According to transition-state theory on rev-vdW-DF2//r2SCAN+rVV10 (no better than guessing on published processes), the initial uptake of (diisopropylamino)silane after the inhibitor (dimethylamino)trimethylsilane (100 Pa; a full layer wherever it stays) on bare W(110) versus amorphous Si3N4 with 4.3 NH2 and 4.3 NH per nm² (precursor at 10 Pa) (remark: this method missed its lab check on sticking probabilities; first steps on ideal surfaces, not a film's selectivity; one patch of a glass that a learned potential made; the slab has a lower form; this approach missed its lab check on selectivity; uptake on Si3N4 may be too low; uptake on W(110) may be too high) has a log10 of the W(110)/Si3N4 uptake rate ratio at 150 °C of 13.3, a log10 of the W(110)/Si3N4 uptake rate ratio at 250 °C of 12.0 and a log10 of the W(110)/Si3N4 uptake rate ratio at 350 °C of 11.1.